First-principles data

Q: What does PBEsol on HSE06 geometries give for the (P_{Si} + P_{Si}) complex in β-Si3N4 (charge +1, spin 1/2, about C1 symmetry, nucleus: N with 2 P at 1.58 to 2.08 Å and 1 Si at 1.73 Å, 2.08 Å from the atom with the most spin) (remark: this charge is never the stable one)?
A: The isotropic part of the nitrogen-14 hyperfine tensor is 118 MHz, the axial part b of the ¹⁴N hyperfine interaction (A∥ = a_iso + 2b) is 7.54 MHz, the ¹⁴N NQCC is -2.63 MHz and the spin density integrated over the atom's Voronoi cell is 0.197 electrons.